Simulation summary

BaPbPCl (R3m)
functional: optB88-vdW
lowest optical-branch frequency at the BZ center (negative for an imaginary mode): 62.11 cm-1

strontium scandium oxide (Sr2Sc2O5) (P4/mmm), in the unit cell of Sr2Lu2O5
functional: HSE06
remark: doubtful
directionally averaged hole effective mass (harmonic mean): 1.206 m_0